{"formula": "bare Mo(110)", "case": "C atom (bonded to 2 H, N and C; one of 2 alike) of intact adsorbed SiMe3(NEt2), coverage 0.89 per nm²", "xc": "RPBE ΔSCF on r²SCAN+rVV10 geometries", "remark": "its lab check passed, but had no case like this", "C 1s core-electron binding energy (CEBE) from E_F on a scale anchored to one measured line [eV]": 285.97}
{"formula": "α-cristobalite SiO2(101) with 4.9 single silanols per nm²", "case": "C atom (bonded to H, 2 C and La; one of 15 alike) of intact adsorbed LaCp3, coverage 0.61 per nm²", "xc": "HSE06 ΔSCF on r²SCAN+rVV10 geometries", "remark": "its lab check passed, but had no case like this; less sure, as electrons probably drifted into a level that the hole pulls down", "BE(C 1s) relative to E_vac of the surface prior to adsorption (single-line experimental calibration) [eV]": 289.15}
{"formula": "Ru(0001), with a quarter layer of O in hcp hollows (2×2)", "case": "C atom (bonded to 3 H and C; one of 3 alike) of intact adsorbed GaEt3, coverage 0.99 per nm²", "xc": "PBEsol ΔSCF on r²SCAN+rVV10 geometries", "remark": "its lab check passed, but had no case like this; at best metastable, as a reacted form is lower", "C 1s core-electron binding energy (CEBE) from E_F on a scale anchored to one measured line [eV]": 283.89}
{"formula": "amorphous HfO2 with 6.7 OH per nm²", "case": "C atom (in CHO2; bonded to H and 2 O) of reacted HCOOH (split into CHO2 (on Hf) and H (on O)), coverage 0.84 per nm²", "xc": "PBEsol ΔSCF on r²SCAN+rVV10 geometries", "remark": "its lab check passed, but had no case like this; one small patch, and a learned potential made the glass; other products may be lower; less sure, as electrons probably drifted into a level that the hole pulls down", "BE(C 1s) relative to E_vac of the surface prior to adsorption (single-line experimental calibration) [eV]": 292.74}